formula; symmetry; case; method; remark; ²⁵Mg Fermi contact term a_iso [MHz]; anisotropic ²⁵Mg hyperfine coupling constant b (A∥ = a + 2b) [MHz]
cubic MgO (magnesia); Fm-3m; defect pair of a Sc dopant on a Mg site and a Mg-site vacancy (Sc_Mg–V_Mg), charge 0, spin 1/2, about Cs symmetry, nucleus: Mg with 6 O at 2.01 to 2.22 Å, 2.22 Å from the atom with the most spin; DFT-HSE06; "HSE06, which gave the structure, may spread the hole too far; the isotropic part lacks core polarization"; 5.55; -0.83
theta-aluminium oxide; C2/m; defect pair of a Mg dopant on an Al site and a Mg dopant on an Al site (Mg_Al–Mg_Al), charge 0, spin 1, on the Al site with 6 O at a mean 1.93 Å and the Al site with 6 O at a mean 1.93 Å, about Ci symmetry, nucleus: Mg with 6 O at 1.96 to 2.13 Å, part of the defect, 2.13 Å from the atom with the most spin, mean of 2 alike; PBEsol on HSE06 geometries; the isotropic part lacks core polarization; 0.90; -0.09
wurtzite aluminum nitride; P6_3mc; defect pair of a Mg dopant on an Al site and a Mg dopant on an Al site (Mg_Al–Mg_Al), charge -1, spin 1/2, about Cs symmetry, nucleus: Mg with 4 N at 2.00 to 2.07 Å, part of the defect, 2.07 Å from the atom with the most spin; r2SCAN on HSE06 geometries; the isotropic part lacks core polarization; 4.45; -1.08
hexagonal boron nitride; -; defect pair of antisite B on the N sublattice and a Mg dopant on a B site (B_N–Mg_B), at the measured lattice, charge +2, spin 1/2, about Cs symmetry, nucleus: Mg with 3 N at 2.15 to 2.18 Å and 1 B at 2.28 Å, part of the defect, 2.28 Å from the atom with the most spin; r2SCAN on HSE06 geometries; the isotropic part lacks core polarization; -23.0; -0.65
zinc-blende GaAs; F-43m; Mg on Ga's site next to interstitial H, charge -1, spin 1/2, about Cs symmetry, nucleus: Mg with 1 H at 2.08 Å and 4 As at 2.53 to 2.58 Å, part of the defect, 2.08 Å from the atom with the most spin; r2SCAN on HSE06 geometries; "this charge is never the stable one; not fully relaxed; the isotropic part lacks core polarization"; -3.02; -0.39
beta-Ga2O3; C2/m; Fe on Ga's site next to Mg on Ga's site, charge -1, spin 5/2, on the Ga site with 6 O at a mean 2.00 Å and the Ga site with 6 O at a mean 2.00 Å, about C1 symmetry, nucleus: Mg with 6 O at 2.00 to 2.14 Å, part of the defect, 3.01 Å from the atom with the most spin; r2SCAN on HSE06 geometries; the isotropic part lacks core polarization; -0.29; -0.17
cubic diamond (carbon); -; defect pair of a substitutional Be atom and a substitutional Mg atom (Be_C–Mg_C), charge 0, spin 1, about C3v symmetry, nucleus: Mg with 1 Be at 1.90 Å and 6 C at 2.00 to 2.18 Å, part of the defect, 2.0 Å from the atom with the most spin; PBEsol on HSE06 geometries; the isotropic part lacks core polarization; 5.27; 1.27
bixbyite indium sesquioxide; -; defect pair of a Mg dopant on an In site and a Si dopant on an In site (Mg_In–Si_In), charge +1, spin 1/2, on the In site with 6 O at a mean 2.18 Å and the In site with 6 O at a mean 2.19 Å, about C1 symmetry, nucleus: Mg with 5 O at 2.06 to 2.15 Å, part of the defect, 2.13 Å from the atom with the most spin; PBEsol on HSE06 geometries; "a lower, rearranged state exists; the isotropic part lacks core polarization"; 2.15; -0.20